Ag(001)/ZnTiO3(10−14) by r2SCAN+rVV10 (remark: this method failed a lab check: a work of adhesion's change between two substrates) → ideal work of separation 0.81 J/m2, W_ad (capped at 2γ_metal) 0.81 J/m2, Young's contact angle 112 °
I4/mmm In(001) on Pnma Ni2Si(001) by r2SCAN+rVV10 → ideal work of separation 2.40 J/m2, shortest nearest-neighbour distance across the interface 2.53 angstrom, work function of In minus that of Ni2Si -0.65 eV
P4/mmm NbIr(101) on I-42d AgInSe2(101) by r2SCAN+rVV10 (remark: this method failed a lab check: work of separation) → ideal work of separation 1.95 J/m2
Ba0.5Ca0.5Zr0.75Ti0.25O3/PbSnO3 heterostructure, strained to Ba0.5Ca0.5Zr0.75Ti0.25O3 (001) by a dielectric-dependent hybrid + spin-orbit coupling → valence band offset E_v(Ba0.5Ca0.5Zr0.75Ti0.25O3) − E_v(PbSnO3) -0.963 eV, calculated band gap of Ba0.5Ca0.5Zr0.75Ti0.25O3 4.582 eV, calculated band gap of PbSnO3 3.001 eV
NiAl(110) on MgGa2O4(001) (spinel structure) by r2SCAN+rVV10 → interface spacing 2.13 angstrom
HgxMg1−xTe (x = 0.375)/InSb heterostructure, strained to InSb (110) by HSE06 + spin-orbit coupling → valence band offset E_v(Hg0.375Mg0.625Te) − E_v(InSb) -0.841 eV, calculated band gap of Hg0.375Mg0.625Te 1.410 eV, calculated band gap of InSb 0.077 eV
In0.8125Al0.1875As0.3125P0.6875/InP heterostructure, strained to InP (110) by HSE06 + spin-orbit coupling → conduction band offset E_c(InP) − E_c(In0.8125Al0.1875As0.3125P0.6875) -0.090 eV, valence band offset E_v(In0.8125Al0.1875As0.3125P0.6875) − E_v(InP) 0.074 eV, calculated band gap of In0.8125Al0.1875As0.3125P0.6875 1.400 eV, calculated band gap of InP 1.384 eV
bilayer BiOCl by r2SCAN+rVV10 → W_sep 0.403 J/m2, interlayer shear force constant per unit area 35.4 GPa/nm, van der Waals gap (nucleus to nucleus) 2.227 angstrom